formula; symmetry; method; result
Nb₃VMn₂; No. 123; r²SCAN; "interband ε2 at 0.5 eV 45; interband ε2 at 0.75 eV 32; interband ε2 at 1 eV 48; interband ε2 at 1.25 eV 42; interband ε2 at 1.5 eV 33; interband ε2 at 2 eV 32"
ordered Ba₀.₅Sr₀.₅Pd; No. 38; r²SCAN; bulk modulus B0 38 GPa